A surface Si atom (bonded to H and 2 Si, and to O of the adsorbate; level with the adsorbate-free surface's top heavy atom) beside reacted SOCl2 (split into ClOS (on Si) and Cl (on Si)) on Si(100)-(2×1) with two H atoms per dimer, one at each end (areal coverage of 0.85 per square nanometer) was studied in r2SCAN on r2SCAN+rVV10 geometries (remark: other products may be lower), where its Bader atomic charge q(Si) in the electronic ground state equals 1.34 e and its atoms-in-molecules (AIM) charge on Si with the core vacancy present and its charge counted equals 0.39 e.

Within r2SCAN on r2SCAN+rVV10 geometries, a Si atom (in C4H12NSi; bonded to 2 H and N, and to O of the surface) of the adsorbed product of the step O-H* + SiH2(NHtBu)2 → O-SiH2(NHtBu)* + tBuNH2 on SiO2(101) (α-cristobalite, single SiOH: 4.9 nm⁻²) (areal coverage of 0.61 per square nanometer) (remark: the product may have lower forms) is found to have a Bader atomic charge q(Si) in the electronic ground state of 2.90 e, an atoms-in-molecules (AIM) charge on Si with the core vacancy present and its charge counted of 2.52 e and an extra electrons in the adsorbate's Bader volumes with the core hole relative to the ground state (overestimate of charge transfer) of 0.22.